Computed values

Calculations on a complex of a Ca atom occupying a Hf lattice site and a Si atom occupying a Hf lattice site in monoclinic HfO2 in P2_1/c with HSE06 (remark: some electrons of Ca_Hf–Si_Hf(-3) may be the host's own; some electrons of Ca_Hf–Si_Hf(-4) may be the host's own; Ca_Hf–Si_Hf(-4) may not be converged) yield an E(4-/3-) - E_VBM of 5.55 eV and an E_CBM - E(4-/3-) of 0.14 eV.

Calculations on a Ga atom occupying a Ge lattice site in Ge3SeS2 in P2_1/m (2e (0.34, 0.25, 0.83)) with r2SCAN+rVV10 with HSE06 band edges yield an E(-/0) - E_VBM of 0.03 eV and an E_CBM - E(-/0) of 0.87 eV.

Calculations on an O vacancy in CaMg(AsO4)F in C2/c (Wyckoff site 8f, x = 0.18, y = 0.44, z = 0.92) with r2SCAN with HSE06 band edges (remark: further charges may be stable) yield an E(0/2+) - E_VBM of 2.67 eV and an E_CBM - E(0/2+) of 3.65 eV.

With r2SCAN with HSE06 band edges, we obtain for a Mo interstitial in cubic CdS in F-43m (remark: further charges may be stable) an E(+/2+) - E_VBM of 1.45 eV and an E_CBM - E(+/2+) of 0.66 eV.

Calculations on a N atom occupying a Te lattice site in ordered Mg0.125Cd0.875Te in F-43m (16e (0.12, 0.12, 0.12)) with HSE06 yield an E(-/0) - E_VBM of 0.09 eV and an E_CBM - E(-/0) of 1.67 eV.

Calculations on F on O's site in BiB3O6 in Pca21 (site 4a at 0.21 0.31 0.54) with HSE06 (remark: further charges may be stable) yield an E(0/+) - E_VBM of 4.59 eV and an E_CBM - E(0/+) of 0.78 eV.

With HSE06, we obtain for an O vacancy in BaAg2O2 in I4_1/amd (remark: further charges may be stable) an E(+/2+) - E_VBM of 0.35 eV, an E_CBM - E(+/2+) of 2.71 eV, an E(0/+) - E_VBM of 1.09 eV, an E_CBM - E(0/+) of 1.97 eV, an E(2-/0) - E_VBM of 3.01 eV and an E_CBM - E(2-/0) of 0.05 eV.

With DD-RSH-CAM, we obtain for a Se vacancy in CdZn4Se4S in Imm2 (Wyckoff position 4d (0, 0.3, 0.27)) (remark: further charges may be stable) an E(0/2+) - E_VBM of 1.85 eV and an E_CBM - E(0/2+) of 1.05 eV.